Relaxed structures from a DFT study of one Ar atom in amorphous Hf2Si2O5N2

They can include metastable forms, forms that only their symmetry keeps from distorting, and reference structures, such as a clean host or a free molecule. Many lattices were held, and may come from another functional. Learned potentials proposed many of the starting structures, and made any amorphous part.

A cell of the film with one added Ar (1 Ar, 20 Hf, 20 N, 50 O and 20 Si atoms), relaxed in r2SCAN+rVV10:
111
Lattice="11.173 -0.1768 -0.0694 -0.1798 10.9036 -0.0753 -0.0705 -0.0753 11.4822" pbc="T T T"
Si 7.193 10.215 -0.084
O 3.486 8.419 0.015
O 7.722 0.896 0.115
O 9.647 6.139 0.441
O 4.863 4.991 0.461
N 5.808 7.523 0.657
Hf 9.845 8.275 0.678
O 0.663 4.551 0.906
N 6.693 3.366 1.031
Hf 3.803 6.639 1.108
O 10.345 10.17 1.062
O 3.925 10.565 1.207
Si 7.497 1.945 1.384
O 1.382 1.402 1.647
O 6.985 9.871 1.553
Si 6.763 8.239 1.828
O 8.982 2.117 2.034
O 0.085 7.595 2.012
O 8.316 7.718 2.045
Si 0.389 0.202 2.157
O 3.182 4.882 2.179
Hf 1.855 3.414 2.255
Hf 10.519 5.444 2.288
Hf 5.061 3.913 2.439
O 3.65 2.338 2.469
O 6.551 1.33 2.584
Hf 3.196 0.404 2.839
O 5.786 5.708 2.913
N 3.25 7.605 2.88
N 1.252 10.087 2.928
O 8.76 5.154 3.007
N 11.044 3.561 3.145
Si 9.986 2.268 3.263
O 10.787 0.782 3.382
N 6.248 8.289 3.464
Hf 1.357 8.037 3.579
Hf 6.384 10.682 3.703
Hf 7.422 6.369 3.789
Si 4.534 8.264 3.753
N 4.361 10.019 3.766
O 2.151 3.569 4.288
O 5.413 3.579 4.38
N 0.138 6.378 4.499
O 8.32 -0.052 4.618
O 10.716 8.736 4.611
O 9.4 2.366 4.79
N 2.625 0.82 4.951
Hf 0.574 10.664 4.994
O 8.783 7.001 5.249
Hf 0.129 4.285 5.313
Si 2.297 2.391 5.418
Si 10.356 7.355 5.396
O 4.343 7.888 5.356
O 1.953 9.157 5.389
O 5.757 0.772 5.553
Si 9.051 0.95 5.658
Si 5.681 4.4 5.714
N 6.793 5.701 5.724
Hf 3.754 10.083 5.711
O 0.808 2.524 6.06
N 10.423 0.232 6.315
O 4.371 5.364 6.276
O 3.316 2.989 6.519
O 1.73 5.165 6.515
O 8.021 1.511 6.763
Si 6.386 1.592 6.844
O 5.466 9.386 6.823
N 10.167 4.669 6.927
N 5.924 3.264 6.977
Si 3.154 4.525 6.953
Hf 5.601 7.317 6.958
Hf 8.42 5.924 7.142
N 10.346 7.403 7.171
O 3.574 0.006 7.616
O 7.587 7.822 7.786
Hf 0.596 6.135 7.906
Si 10.748 0.354 7.97
O 6.07 0.893 8.28
O 7.97 4.052 8.325
O 6.212 5.763 8.316
O 1.137 0.11 8.352
Si 6.333 4.113 8.408
O 1.916 7.501 8.482
O 3.256 4.615 8.552
Hf 4.989 10.105 8.619
O 10.585 1.782 8.664
O 9.597 10.229 8.662
Hf 9.953 3.563 8.78
O 4.982 7.94 8.836
Hf 9.352 8.341 8.827
Si 2.619 0.459 8.875
O 3.017 2.008 9.12
O 8.985 6.253 9.368
N 0.383 4.922 9.535
Si 3.599 3.446 9.647
N 5.388 3.643 9.769
N 3.018 10.223 9.931
Hf 6.397 7.505 10.255
Hf 1.772 8.13 10.279
O 10.883 8.163 10.369
O 9.168 3.786 10.635
N 5.639 9.821 10.614
Si 8.8 5.328 10.724
N 8.075 8.786 10.761
O 2.569 3.751 10.889
O 7.143 5.462 10.869
Si 1.345 4.917 10.952
Si 6.065 4.23 11.259
N 2.078 6.39 11.274
Si 4.029 9.816 11.274
Ar 4.588 1.635 11.376

A cell of the film with one added Ar (1 Ar, 20 Hf, 20 N, 50 O and 20 Si atoms), relaxed in r2SCAN+rVV10:
111
Lattice="11.173 -0.1768 -0.0694 -0.1798 10.9036 -0.0753 -0.0705 -0.0753 11.4822" pbc="T T T"
Si 7.098 10.142 -0.017
O 3.352 8.67 0.309
O 7.707 0.767 0.351
O 4.827 4.971 0.464
O 9.6 6.151 0.497
N 5.763 7.482 0.577
Hf 9.786 8.286 0.72
O 0.671 4.649 0.926
O 4.149 0.256 1
N 6.545 3.228 1.064
Hf 3.792 6.671 1.106
O 10.297 10.182 1.075
Si 7.43 1.888 1.503
O 1.325 1.447 1.634
O 6.812 9.775 1.6
Si 6.665 8.133 1.83
Si 0.357 0.23 2.144
O 8.929 2.212 2.066
O 0.037 7.615 2.051
O 8.241 7.693 2.068
O 3.16 4.918 2.169
Hf 1.83 3.454 2.263
Hf 10.5 5.468 2.321
O 3.592 2.388 2.499
Hf 4.999 3.915 2.458
Hf 3.192 0.421 2.739
O 6.549 1.294 2.739
O 5.821 5.681 2.891
N 3.174 7.529 2.92
N 1.243 10.115 2.892
O 8.756 5.157 3.069
N 11.033 3.581 3.178
Si 9.954 2.296 3.284
O 10.746 0.799 3.37
N 6.166 8.198 3.479
Hf 1.318 8.074 3.61
N 4.292 9.964 3.656
Hf 6.353 10.572 3.708
Hf 7.401 6.355 3.84
Si 4.454 8.205 3.766
O 2.176 3.671 4.309
O 5.368 3.609 4.417
O 8.287 -0.146 4.624
N 0.115 6.415 4.565
O 10.695 8.786 4.647
O 9.33 2.336 4.79
N 2.654 0.86 4.856
Hf 0.565 10.752 4.976
Hf 0.134 4.318 5.342
O 8.748 7.039 5.294
Si 2.306 2.414 5.352
Si 10.322 7.412 5.439
O 4.258 7.878 5.376
O 1.923 9.23 5.374
O 5.658 0.728 5.513
Si 8.992 0.907 5.632
Hf 3.747 10.125 5.655
Si 5.647 4.404 5.76
N 6.747 5.722 5.801
O 0.77 2.445 5.9
N 10.365 0.214 6.308
O 4.32 5.34 6.333
O 3.243 2.939 6.565
O 1.707 5.13 6.602
O 7.916 1.469 6.689
Si 6.29 1.563 6.797
O 5.44 9.335 6.807
N 5.886 3.251 7.008
Si 3.127 4.471 7.027
N 10.155 4.694 6.957
Hf 5.513 7.278 6.973
Hf 8.413 5.961 7.192
N 10.29 7.435 7.225
O 3.537 -0.021 7.57
Si 10.779 0.383 7.929
Hf 0.586 6.195 7.938
O 7.518 7.807 7.906
O 5.931 0.841 8.196
O 1.147 0.072 8.272
O 7.947 4.123 8.343
O 6.075 5.724 8.439
O 10.797 1.873 8.521
Si 6.296 4.074 8.463
O 1.876 7.567 8.535
O 3.266 4.522 8.62
Hf 4.931 10.04 8.612
O 9.664 10.277 8.704
Si 2.606 0.412 8.845
Hf 9.972 3.576 8.788
O 4.927 7.899 8.859
Hf 9.33 8.399 8.901
O 3.049 1.907 9.256
Ar 8.176 1.527 9.491
O 8.894 6.308 9.453
N 0.387 4.974 9.552
Si 3.594 3.361 9.732
N 5.377 3.48 9.832
N 2.985 10.157 9.879
Hf 6.412 7.379 10.171
Hf 1.77 8.206 10.345
O 10.868 8.176 10.42
N 5.582 9.867 10.603
O 9.252 3.819 10.668
Si 8.779 5.323 10.776
N 8.033 8.773 10.795
O 2.536 3.719 10.941
O 7.117 5.344 10.919
Si 1.37 4.954 10.96
N 2.165 6.422 11.225
Si 6.004 4.132 11.303
Si 3.984 9.981 11.28

A cell of the film with one added Ar (1 Ar, 20 Hf, 20 N, 50 O and 20 Si atoms), relaxed in r2SCAN+rVV10:
111
Lattice="10.8754 -0.0649 -0.2074 -0.0651 11.0764 -0.2528 -0.2066 -0.2568 11.6955" pbc="T T T"
Si 6.722 6.004 -0.095
N 5.212 6.903 -0.143
Si 10.174 3.8 0.023
N 9.949 5.51 0.324
O 8.613 10.689 0.307
N 0.991 3.451 0.549
N 2.941 9.197 0.599
O 8.973 2.97 0.717
O 2.952 5.068 0.724
Hf 7.006 2.782 0.818
Hf 1.323 1.291 0.94
N 0.739 7.743 0.899
Hf 4.929 8.64 1.066
O 6.596 0.818 1.163
Si 10.803 6.424 1.456
O 6.992 8.712 1.534
Hf 4.769 5.305 1.588
Si 1.62 8.996 1.621
Si 1.853 4.353 1.738
N 7.097 5.974 1.667
O 0.751 10.402 1.664
O 3.082 1.558 1.763
O 5.143 3.186 1.827
Hf 7.323 10.611 2.224
O 0.905 5.438 2.445
O 4.198 7.287 2.449
O 5.211 10.2 2.434
O 0.301 1.717 2.61
Si 3.959 2.472 2.724
O 9.961 7.057 2.665
Hf 8.162 7.609 2.846
O 8.989 9.603 2.907
O 7.547 3.468 2.97
N 2.905 3.882 3.049
Si 7.02 5.043 3.131
O 2.116 8.724 3.148
Hf 10.494 0.058 3.223
O 8.646 1.166 3.464
O 5.466 5.121 3.5
Si 3.326 7.797 3.799
O 4.474 1.572 3.949
Si 8.381 2.631 4.133
O 7.995 5.782 4.153
O 6.837 10.493 4.322
Hf 4.804 10.787 4.336
O 9.694 3.476 4.543
Si 2.688 4.747 4.532
N 2.601 6.467 4.557
O 7.764 8.022 4.833
N 4.217 8.799 4.86
O 0.567 -0.049 5.1
O 1.278 4.435 5.318
O 7.348 2.52 5.404
Si 7.601 9.517 5.41
O 3.773 4.21 5.614
Si 10.604 4.314 5.64
N 10.347 5.966 6.035
N 8.977 10.11 6.101
Ar 2.334 1.84 6.205
Hf 8.292 6.346 6.223
O 5.933 6.279 6.282
Hf 1.496 6.789 6.302
O 5.054 0.515 6.454
Hf 4.973 7.998 6.64
Hf 0.074 10.46 6.641
O 6.559 9.421 6.673
Si 7.31 3.102 6.939
O 10.594 3.363 6.949
O 8.016 4.536 6.936
N 1.221 8.703 6.957
Hf 4.626 4.989 7.144
N 3.356 6.748 7.402
O 5.859 3.316 7.684
O 3.935 9.689 7.669
O 8.106 2.001 7.833
O 8.047 7.382 7.908
Hf 8.088 -0.01 7.951
Si 4.793 0.098 7.959
O 10.157 0.507 8.082
Si 2.326 9.337 8.08
O 1.805 -0.169 8.358
Hf 10.31 2.458 8.614
O 5.577 7.301 8.746
O 6.143 -0.048 8.838
O 3.905 1.184 8.824
N 3.963 4.669 9.169
N 1.413 2.426 9.321
Si 7.155 7.46 9.274
Si 2.324 1.023 9.487
O 10.163 6.552 9.564
Hf 3.776 6.686 9.645
N 2.514 8.658 9.628
Hf 5.148 3.056 9.845
O 8.473 -0.161 9.858
N 9.632 3.819 10.014
O 7.126 8.827 10.1
O 1.912 6.045 10.223
N 7.626 6.152 10.346
Hf 2.221 3.982 10.442
Si 9.245 5.493 10.367
O 10.427 9.31 10.367
Hf 0.686 7.717 10.57
O 6.49 1.698 10.657
Hf 6.588 10.698 10.686
Si 9.514 10.563 10.782
N 2.347 0.194 10.943
O 3.597 2.681 10.928
Si 3.043 9.812 10.886
O 4.725 9.782 11.011
O 10.44 0.843 11.099
N 5.938 4.146 11.469

A cell of the film with one added Ar (1 Ar, 20 Hf, 20 N, 50 O and 20 Si atoms), relaxed in r2SCAN+rVV10:
111
Lattice="10.8754 -0.0649 -0.2074 -0.0651 11.0764 -0.2528 -0.2066 -0.2568 11.6955" pbc="T T T"
N 6.111 4.385 -0.206
N 5.186 6.879 -0.177
Si 6.693 5.986 -0.079
Si 10.16 3.774 0.043
O 8.541 10.764 0.263
N 9.927 5.477 0.403
N 0.979 3.414 0.544
N 2.856 9.136 0.484
O 8.933 2.947 0.694
O 2.899 5.057 0.75
Hf 6.973 2.745 0.809
Hf 1.289 1.235 0.891
Hf 4.898 8.621 1.005
O 6.506 0.788 1.106
N 0.788 7.684 1.055
Si 10.792 6.371 1.547
O 6.965 8.71 1.493
Hf 4.733 5.258 1.563
O 3.03 1.525 1.724
N 7.069 5.981 1.669
Si 1.656 8.99 1.687
O 5.112 3.137 1.817
Si 1.819 4.299 1.757
O 0.81 10.402 1.785
Hf 7.298 10.613 2.158
O 4.22 7.252 2.401
O 5.141 10.166 2.367
O 0.169 1.699 2.491
O 0.852 5.334 2.515
Si 3.921 2.417 2.699
O 9.935 7.023 2.737
Hf 8.143 7.621 2.83
O 8.99 9.625 2.833
O 7.52 3.475 2.969
N 2.88 3.812 3.045
Si 6.976 5.042 3.118
O 2.279 8.776 3.181
Hf 10.485 0.109 3.272
O 8.599 1.175 3.438
O 5.419 5.087 3.48
Si 3.419 7.731 3.798
O 4.42 1.506 3.916
Si 8.347 2.629 4.134
O 7.927 5.803 4.146
O 6.784 10.457 4.232
Hf 4.754 10.717 4.278
Si 2.674 4.668 4.53
N 2.637 6.402 4.51
O 9.655 3.478 4.562
O 7.872 8.064 4.833
N 4.347 8.689 4.863
O 0.731 0.264 5.08
O 1.258 4.375 5.293
Si 7.678 9.596 5.315
O 7.317 2.484 5.408
O 3.723 4.095 5.634
Si 10.601 4.315 5.644
N 9.038 10.372 5.844
N 10.369 5.986 6.02
Hf 8.292 6.311 6.176
Hf 1.545 6.83 6.228
O 5.922 6.228 6.259
O 4.99 0.485 6.383
Hf 0.163 10.584 6.522
Hf 5.083 7.986 6.662
N 1.414 8.812 6.668
O 6.723 9.464 6.653
Si 7.307 3.094 6.931
O 8.041 4.506 6.878
O 10.59 3.387 6.967
Hf 4.584 4.961 7.114
N 3.369 6.751 7.365
O 5.865 3.33 7.684
O 4.02 9.684 7.676
O 8.117 2.022 7.85
Hf 8.154 0.018 7.868
Si 4.818 0.122 7.911
O 7.923 7.219 7.904
O 10.204 0.538 8.027
Si 2.385 9.35 7.954
Ar 10.013 8.704 8.102
O 1.869 -0.132 8.246
Hf 10.317 2.477 8.628
O 6.19 -0.001 8.759
O 3.936 1.209 8.79
O 5.542 7.286 8.762
N 3.934 4.66 9.147
N 1.431 2.441 9.277
Si 7.11 7.398 9.302
Si 2.341 1.038 9.424
N 2.462 8.669 9.528
Hf 3.736 6.674 9.604
O 8.507 -0.251 9.791
Hf 5.134 3.06 9.834
O 10.174 6.619 9.757
N 9.66 3.853 10.034
O 7.116 8.796 10.075
O 1.905 6.052 10.267
Hf 2.199 3.976 10.449
N 7.614 6.126 10.386
Si 9.248 5.503 10.452
O 6.492 1.699 10.621
Hf 6.575 10.691 10.611
Hf 0.76 7.742 10.735
O 10.498 9.358 10.681
Si 3.012 9.801 10.8
Si 9.497 10.602 10.793
N 2.328 0.193 10.87
O 3.585 2.684 10.922
O 4.694 9.763 10.944
O 10.399 0.905 11.022

A cell of the film with one added Ar (1 Ar, 20 Hf, 20 N, 50 O and 20 Si atoms), relaxed in r2SCAN+rVV10:
111
Lattice="10.8754 -0.0649 -0.2074 -0.0651 11.0764 -0.2528 -0.2066 -0.2568 11.6955" pbc="T T T"
N 6.126 4.404 -0.205
Si 6.7 6.005 -0.083
N 5.197 6.91 -0.141
Si 10.172 3.781 -0.009
N 9.982 5.489 0.258
O 8.587 10.709 0.32
N 0.987 3.438 0.556
N 2.928 9.225 0.617
O 8.961 2.983 0.706
O 2.928 5.084 0.731
Hf 6.997 2.787 0.83
N 0.738 7.761 0.937
Hf 1.302 1.276 0.96
Hf 4.901 8.634 1.086
O 6.574 0.829 1.177
Si 10.781 6.405 1.403
O 6.963 8.732 1.522
Hf 4.749 5.275 1.609
Si 1.835 4.36 1.747
N 7.035 5.974 1.694
Si 1.632 9.008 1.659
O 3.053 1.551 1.782
O 5.128 3.164 1.841
O 0.762 10.41 1.78
Hf 7.315 10.631 2.233
O 0.876 5.449 2.443
O 5.187 10.194 2.443
O 9.77 6.952 2.503
O 4.22 7.247 2.474
O 0.234 1.731 2.602
Si 3.939 2.461 2.74
Hf 8.06 7.623 2.848
O 8.975 9.632 2.902
O 7.532 3.47 2.975
N 2.905 3.891 3.046
Si 6.99 5.036 3.16
O 2.221 8.726 3.152
Hf 10.497 0.125 3.325
O 8.615 1.173 3.498
O 5.438 5.085 3.534
Si 3.363 7.741 3.839
O 4.43 1.553 3.968
Si 8.343 2.639 4.158
O 7.95 5.785 4.19
O 6.806 10.48 4.327
Hf 4.768 10.761 4.343
O 9.648 3.485 4.56
Si 2.664 4.696 4.565
N 2.588 6.428 4.6
Ar -0.022 8.373 4.634
O 7.794 8.03 4.871
N 4.248 8.748 4.9
O 0.625 0.23 5.214
O 1.252 4.297 5.271
O 7.3 2.541 5.419
Si 7.616 9.538 5.413
O 3.719 4.127 5.666
Si 10.618 4.247 5.661
N 10.38 5.89 6.106
N 8.991 10.188 6.058
Hf 8.307 6.308 6.25
O 5.934 6.247 6.321
Hf 1.501 6.807 6.371
O 4.978 0.509 6.451
Hf 5.009 7.983 6.691
O 6.595 9.445 6.698
Hf 0.099 10.499 6.667
O 10.586 3.251 6.931
Si 7.304 3.088 6.965
O 8.028 4.513 6.983
N 1.236 8.715 7.064
Hf 4.6 4.96 7.154
N 3.371 6.741 7.422
O 5.859 3.31 7.717
O 3.959 9.687 7.717
O 8.106 1.964 7.825
O 8.041 7.375 7.915
Hf 8.085 -0.037 7.965
Si 4.785 0.112 7.969
Si 2.348 9.372 8.134
O 10.169 0.447 8.151
O 1.855 -0.116 8.34
Hf 10.312 2.415 8.626
O 6.143 -0.028 8.838
O 3.926 1.218 8.842
O 5.577 7.327 8.774
N 3.961 4.674 9.187
N 1.419 2.449 9.317
Si 7.159 7.465 9.292
Si 2.345 1.061 9.499
O 10.156 6.57 9.56
Hf 3.775 6.693 9.659
N 2.517 8.678 9.67
O 8.46 -0.14 9.881
Hf 5.139 3.055 9.858
N 9.612 3.8 9.978
O 7.143 8.839 10.104
O 1.904 6.063 10.229
Si 9.24 5.482 10.331
N 7.616 6.147 10.355
O 10.42 9.324 10.417
Hf 2.214 3.995 10.451
Hf 0.678 7.731 10.594
O 6.481 1.704 10.671
Hf 6.578 10.707 10.7
Si 9.494 10.577 10.803
N 2.34 0.214 10.947
O 3.582 2.686 10.94
Si 3.043 9.836 10.909
O 4.723 9.792 11.032
O 10.428 0.856 11.111

A cell of the film (20 Hf, 20 N, 50 O and 20 Si atoms), relaxed in r2SCAN+rVV10:
110
Lattice="10.8754 -0.0649 -0.2074 -0.0651 11.0764 -0.2528 -0.2066 -0.2568 11.6955" pbc="T T T"
N 6.139 4.405 -0.212
Si 6.72 6.008 -0.087
N 5.213 6.906 -0.144
Si 10.172 3.806 0.026
N 9.95 5.516 0.329
O 8.604 10.695 0.296
N 0.989 3.451 0.548
N 2.929 9.202 0.595
O 8.966 2.977 0.713
O 2.954 5.066 0.719
Hf 7.002 2.777 0.823
Hf 1.306 1.284 0.931
N 0.728 7.759 0.91
Hf 4.92 8.636 1.071
O 6.592 0.812 1.16
O 6.996 8.709 1.543
Hf 4.767 5.289 1.593
Si 1.619 9 1.639
O 3.063 1.556 1.747
Si 1.856 4.353 1.736
N 7.095 5.978 1.677
Si -0.07 6.493 1.669
O 0.769 10.416 1.719
O 5.14 3.166 1.832
Hf 7.339 10.609 2.214
O 0.916 5.445 2.441
O 4.19 7.268 2.447
O 5.204 10.195 2.42
O 0.249 1.725 2.578
Si 3.945 2.455 2.719
O 9.964 7.049 2.679
Hf 8.169 7.613 2.853
O 9.015 9.62 2.91
O 7.541 3.467 2.972
N 2.911 3.875 3.041
Si 7.018 5.044 3.137
O 2.12 8.696 3.163
Hf 10.516 0.097 3.282
O 8.636 1.164 3.479
O 5.463 5.109 3.508
Si 3.326 7.755 3.811
O 4.431 1.544 3.946
Si 8.358 2.627 4.144
O 7.992 5.783 4.161
O 6.824 10.478 4.305
Hf 4.785 10.763 4.322
O 9.666 3.468 4.56
Si 2.672 4.69 4.55
N 2.6 6.42 4.574
O 7.795 8.025 4.844
N 4.224 8.762 4.865
O 0.649 0.154 5.158
O 1.262 4.324 5.286
O 7.317 2.52 5.41
Si 7.621 9.53 5.392
Si 10.612 4.276 5.648
O 3.73 4.126 5.651
N 10.375 5.936 6.042
N 9 10.161 6.046
Hf 8.314 6.332 6.224
O 5.929 6.257 6.288
Hf 1.501 6.802 6.311
O 4.993 0.514 6.43
Hf 0.097 10.507 6.631
Hf 4.997 7.988 6.651
O 6.59 9.436 6.668
Si 7.31 3.101 6.945
O 8.03 4.528 6.938
N 1.235 8.728 6.929
O 10.585 3.33 6.958
Hf 4.604 4.97 7.138
N 3.361 6.75 7.403
O 5.866 3.325 7.698
O 3.953 9.687 7.676
O 8.11 1.991 7.827
Hf 8.095 -0.018 7.937
Si 4.786 0.11 7.945
O 8.049 7.376 7.905
O 10.164 0.486 8.107
Si 2.337 9.353 8.063
O 1.84 -0.134 8.31
Hf 10.309 2.445 8.633
O 5.581 7.312 8.749
O 6.145 -0.029 8.813
O 3.916 1.207 8.815
N 3.964 4.677 9.171
N 1.42 2.44 9.304
Si 7.16 7.461 9.275
Si 2.337 1.042 9.471
O 10.162 6.568 9.577
Hf 3.777 6.694 9.642
N 2.503 8.673 9.615
Hf 5.148 3.063 9.849
O 8.462 -0.154 9.85
N 9.637 3.829 10.015
O 7.133 8.833 10.091
O 1.914 6.059 10.228
Hf 2.218 3.991 10.438
Si 9.248 5.501 10.373
N 7.625 6.154 10.351
O 10.429 9.326 10.376
Hf 0.689 7.731 10.582
O 6.484 1.701 10.658
Hf 6.58 10.702 10.677
Si 9.504 10.575 10.773
N 2.339 0.2 10.922
O 3.591 2.685 10.922
Si 3.036 9.819 10.879
O 4.719 9.78 11.005
O 10.43 0.859 11.078

A cell of the film with one added Ar (1 Ar, 20 Hf, 20 N, 50 O and 20 Si atoms), relaxed in r2SCAN+rVV10:
111
Lattice="10.6183 -0.4815 -0.1056 -0.5127 11.6139 -0.2839 -0.089 -0.2561 11.6091" pbc="T T T"
Si 7.146 9.537 -0.251
O 2.13 4.389 -0.092
O 1.233 11.432 -0.062
Hf 5.9 0.931 0.012
Hf 1.28 7.544 0.104
N 10.382 2.767 0.323
O 7.389 2.219 0.362
N 6.12 10.675 0.506
O 3.741 11.301 0.651
Si 2.923 0.666 0.923
O 4.455 3.93 0.903
Si 0.843 4.426 0.924
O 8.362 9.215 0.891
Si 5.551 5.136 0.977
O 0.523 9.155 1.12
O 0.364 5.967 1.225
O 4.322 8.779 1.398
Si 4.782 10.307 1.482
O 6.823 4.476 1.728
Si 7.14 2.888 1.81
O 9.234 0.082 1.859
O 5.053 6.313 1.962
O 2.478 7.087 2.057
Hf 9.985 1.855 2.185
O 5.839 1.969 2.232
Si 8.404 10.236 2.198
Si 4.042 7.531 2.404
N 2.713 1.224 2.493
N 1.321 4.048 2.497
Si 0.363 9.211 2.73
O 8.385 2.733 2.829
O 9.872 9.923 2.915
O 4.67 10.921 3.007
Si 2.087 2.714 3.227
O -0.339 7.773 3.213
O 7.201 9.993 3.199
Hf 1.056 5.993 3.417
N 1.711 9.853 3.488
Hf 4.619 1.406 3.703
N 0.637 1.957 3.855
N 3.559 3.176 4.007
N 4.448 7.904 4.003
O 7.768 6.789 4.179
Hf 1.464 0.122 4.283
Si 9.341 6.847 4.503
Hf 6.09 10.86 4.679
Ar 6.886 3.905 4.801
N 10.114 5.35 4.842
O 1.766 7.405 4.751
Hf 5.877 6.71 4.86
O 5.982 1.079 5.024
Hf 2.859 9.085 4.988
O 1.941 4.926 5.1
O 3.089 0.709 5.336
Si 3.368 4.127 5.385
O -0.22 11.284 5.543
O 9.735 8.004 5.565
O 8.331 -0.095 5.671
N 4.573 5.276 5.799
N 4.613 10.056 5.995
Hf 9.78 3.686 6.232
Si 9.748 0.181 6.345
O 10.124 1.735 6.393
Hf 1.411 6.469 6.531
O 3.001 3.079 6.612
N 6.119 7.616 6.644
O 1.726 9.717 6.64
Si 3.184 1.474 6.832
Si 4.807 8.634 6.884
N 3.386 7.638 6.961
Hf -0.239 9.662 7.13
O 8.168 3.744 7.284
Si 4.243 6.095 7.26
O 4.621 1.188 7.467
O 9.261 10.975 7.497
N 0.232 5.118 7.723
O 2.009 0.963 7.802
O 2.785 5.453 7.756
O 6.767 10.289 7.778
O 0.759 7.815 7.943
O 8.823 7.84 8.148
Hf 5.313 -0.402 8.372
O 4.697 9.065 8.513
O 5.229 5.876 8.551
Hf 6.99 8.461 8.662
Hf 2.469 8.973 8.698
Si 8.021 3.533 8.921
Hf 9.91 6.256 8.975
O 0.559 10.131 9.133
O 3.021 10.909 9.084
O 6.417 3.539 9.223
Hf 1.764 4.454 9.187
Hf 8.43 -0.034 9.292
N 8.839 2.12 9.399
O 1.011 2.632 9.643
Si 5.296 4.63 9.629
O 8.598 4.93 9.557
Hf 1.811 0.575 9.733
N 6.421 0.424 9.816
N 3.778 3.896 9.772
N 8.076 9.811 10.091
O 0.882 5.919 10.188
N 10.364 0.118 10.381
Si 10.184 1.815 10.373
O 2.462 8.111 10.447
O -0.422 8.045 10.626
O 6.402 8.027 10.566
Hf 10.06 9.632 10.833
O 5.735 5.314 11.064
N 3.303 1.516 11.287
Si 3.417 3.218 11.276

A cell of the film with one added Ar (1 Ar, 20 Hf, 20 N, 50 O and 20 Si atoms), relaxed in r2SCAN+rVV10:
111
Lattice="10.6183 -0.4815 -0.1056 -0.5127 11.6139 -0.2839 -0.089 -0.2561 11.6091" pbc="T T T"
Si 7.157 9.545 -0.191
O 2.126 4.428 -0.097
O 1.3 11.36 -0.047
Hf 1.24 7.503 0.094
Hf 6.037 0.978 0.171
N 10.429 2.711 0.438
O 7.537 2.249 0.617
N 6.159 10.689 0.602
Si 2.919 0.689 0.94
O 4.479 3.911 0.851
Si 5.536 5.154 0.93
O 4.327 -0.192 0.991
Si 0.871 4.412 0.964
O 8.36 9.257 0.965
O 0.516 9.148 1.102
O 0.333 5.942 1.219
O 4.247 8.861 1.381
Si 4.784 10.352 1.537
O 6.762 4.558 1.81
O 4.963 6.38 1.794
Si 7.128 2.992 2.006
O 2.424 7.143 2.019
O 9.083 0.162 2.064
Hf 9.857 1.923 2.301
O 5.822 2.043 2.317
Si 3.993 7.574 2.346
Si 8.37 10.257 2.292
N 2.696 1.227 2.52
N 1.41 4.112 2.523
Si 0.372 9.239 2.714
O 9.897 9.972 2.896
O 8.331 2.906 3.091
O 4.699 10.937 3.071
Si 2.09 2.732 3.229
O -0.338 7.808 3.195
Hf 1.072 6.014 3.408
O 7.225 9.957 3.351
N 1.71 9.893 3.486
Hf 4.603 1.408 3.761
N 0.619 2.002 3.85
N 4.407 7.914 3.949
N 3.564 3.178 4.02
O 7.756 6.789 4.08
Hf 1.442 0.148 4.302
Si 9.332 6.822 4.447
N 10.125 5.321 4.776
O 1.74 7.441 4.753
Hf 6.107 10.92 4.779
Hf 5.886 6.829 4.851
Hf 2.849 9.106 4.985
O 5.994 1.141 5.064
O 2.001 4.971 5.099
O 3.068 0.732 5.373
Si 3.419 4.153 5.379
O -0.249 11.215 5.548
O 9.706 7.926 5.583
O 8.349 0.01 5.757
N 4.647 5.299 5.783
N 4.557 10.126 6.027
Hf 9.799 3.546 6.176
Si 9.8 0.17 6.399
O 10.369 1.667 6.4
Hf 1.342 6.457 6.495
O 3.057 3.111 6.621
N 6.149 7.804 6.595
Ar 7.659 5.572 6.665
O 1.692 9.687 6.659
Si 3.205 1.504 6.866
Si 4.783 8.702 6.901
N 3.401 7.651 6.958
Hf -0.273 9.616 7.138
Si 4.203 6.094 7.244
O 8.249 3.152 7.272
O 4.636 1.206 7.516
O 9.29 10.971 7.552
N 0.182 5.067 7.658
O 2.744 5.46 7.723
O 2.035 1.005 7.847
O 6.751 10.362 7.828
O 0.728 7.777 7.952
O 8.797 7.878 8.186
Hf 5.31 -0.356 8.473
O 5.217 5.87 8.517
O 4.694 9.09 8.541
Hf 6.963 8.518 8.702
Hf 2.448 8.965 8.697
Si 8.015 3.364 8.89
Hf 9.874 6.236 8.961
O 6.397 3.492 9.123
O 0.553 10.094 9.148
O 3.001 10.898 9.114
Hf 1.725 4.429 9.15
Hf 8.446 -0.037 9.359
O 8.568 4.839 9.362
N 8.815 2.059 9.599
Si 5.298 4.594 9.575
O 0.97 2.63 9.687
N 3.757 3.902 9.742
Hf 1.812 0.564 9.765
N 6.432 0.45 9.937
N 8.078 9.806 10.141
O 0.825 5.882 10.152
O 2.42 8.06 10.424
N 10.393 0.078 10.471
Si 10.204 1.772 10.492
O 10.136 7.51 10.539
O 6.382 8.056 10.615
O 5.802 5.243 11.007
Hf -0.521 10.079 10.956
N 3.201 1.545 11.29
Si 3.393 3.229 11.251
